{"compound": "ordered Sn0.5Ge0.5(1 0 0) surface", "space_group": "Pmna, #53", "system": "slab thickness 4.3 Å, H-passivated", "method": "PBEsol", "γ (relative to bulk and molecular H2) [J/m2]": 0.366}
{"compound": "wurtzite CSi(10-10) surface", "system": "slab thickness 8.0 Å, H-passivated", "method": "PBEsol", "γ (relative to bulk and molecular H2) [J/m2]": 0.013}
{"compound": "SnSi3", "space_group": "Pmma", "system": "(100) surface, 6.0 Å film, hydrogen-capped", "method": "LDA", "γ (relative to bulk and molecular H2) [J/m2]": -0.014}
{"compound": "Ge-III(0 0 1) surface", "system": "slab thickness 7.0 Å, H-passivated", "method": "PBEsol", "γ (relative to bulk and molecular H2) [J/m2]": 0.501}
{"compound": "SiSn", "space_group": "Imm2", "system": "(100) surface, 4.2 Å film, hydrogen-capped", "method": "PET-OMat-S (machine-learned potential)", "γ (relative to bulk and molecular H2) [J/m2]": 0.171}
{"compound": "Ge3Si2Sn(0 1 0) surface", "space_group": "Imm2, #44", "system": "slab thickness 18.2 Å, H-passivated", "method": "PET-MAD-S 1.6 (machine-learned potential)", "γ (relative to bulk and molecular H2) [J/m2]": 0.335}
{"compound": "ordered Si0.5Ge0.5(1 0 0) surface", "space_group": "Pmma, #51", "system": "slab thickness 4.0 Å, H-passivated", "method": "PBE", "γ (relative to bulk and molecular H2) [J/m2]": 0.221}
{"compound": "Ge2Si3Sn(11-20) surface", "space_group": "P3m1, #156", "system": "slab thickness 4.0 Å, H-passivated", "method": "PBE", "remark": "doubtful: it includes the strain energy of another functional's geometry", "γ (relative to bulk and molecular H2) [J/m2]": 0.188}